Simulation summary

The O_i–O_i complex in bixbyite In2O3 (No. 206) (charge state -2) was studied in DFT-r2SCAN, where its Bader charge of In (one atom 1.4 Å from the defect's centre) equals 1.96 e, its Bader charge of O (one atom 1.5 Å from the defect's centre) equals -1.29 e, its Bader charge of O (one atom 1.8 Å from the defect's centre) equals -0.73 e, its Bader charge of O (one atom 2.2 Å from the defect's centre) equals -1.28 e, its Bader charge of In (one atom 2.3 Å from the defect's centre) equals 1.93 e and its Bader charge of O (one atom 2.4 Å from the defect's centre, the lower in value of 2 sorts there) equals -1.27 e.